Computed values

* gaseous MnCp(CO)(PF3), name: carbonyl(cyclopentadienyl)(trifluorophosphine)manganese: ωB97X-D3(BJ) (remark: a ground state's spin is unsure) zero-point energy 2.843 eV
* gaseous SePhCl, name: chloro(phenyl)selenium: ωB97X-D3(BJ) zero-point energy 2.536 eV
* gaseous IrCp(vtms)(CO)⁻, doublet, anion of: carbonyl(cyclopentadienyl)(vinyltrimethylsilane)iridium: ωB97X-D3(BJ) (remark: the ion is at best metastable) zero-point energy 6.685 eV
* gaseous GeMe3(NiPr2), name: (diisopropylamino)trimethylgermane: ωB97X-D3(BJ) zero-point energy 8.363 eV
* gaseous Sb(OH)(OiPr)2⁺, doublet, cation of: hydroxodiisopropoxoantimony: ωB97X-D3(BJ) zero-point energy 5.683 eV
* gaseous CrCp(OH)⁻, sextet, anion of: (cyclopentadienyl)(hydroxo)chromium: ωB97X-D3(BJ) zero-point energy 2.553 eV
* gaseous CrCp(CO)2(NO)⁻, doublet, anion of: dicarbonyl(cyclopentadienyl)(nitrosyl)chromium: ωB97X-D3(BJ) zero-point energy 2.953 eV
* gaseous W(O)Et4⁺, doublet, rearranged, cation of: tetraethyloxotungsten: ωB97X-D3(BJ) zero-point energy 7.283 eV
* gaseous MoCl5(thf)⁻, triplet, anion of: pentachloro(tetrahydrofuran)molybdenum: ωB97X-D3(BJ) zero-point energy 3.441 eV
* gaseous Cr(CO)4(OH2)⁺, quartet, cation of: aquatetracarbonylchromium: ωB97X-D3(BJ) (remark: a ground state's spin is unsure) zero-point energy 1.515 eV
* gaseous La(NCO)3⁺, doublet, cation of: tris(isocyanato)lanthanum: ωB97X-D3(BJ) zero-point energy 1.032 eV
* gaseous As(NH2)(NHtBu)2, name: aminobis(tert-butylamino)arsine: ωB97X-D3(BJ) zero-point energy 8.303 eV